First-principles data

formula	symmetry	system	functional	remark	result
bare Mo(110) surface	-	band of the symmetric Mo-C stretch of CH bonded to two C and two Mo (mixed with the Mo-C stretch of CH bonded to two C and Mo; skeletal bend at CH bonded to two C and two Mo; one mode per cell) at the reacting site before the step C5H5* → C5H4* + H* (earlier: Cp is adsorbed alone), 1.1 nm² supercell	DFT-PBEsol	not checked against measurements	IR intensity per cell with the field normal to the surface 0.2 km/mol
quartz (silica)	P3_221	N_O–Li_i, net spin moment: 1 μB for charge +1, 0 μB for charge 0	HISS	such values missed their lab check	emission FWHM at 0 K for electron capture in charge state +1 0.73 eV; FWHM at 0 K of the luminescence from hole capture by a centre of charge 0 0.73 eV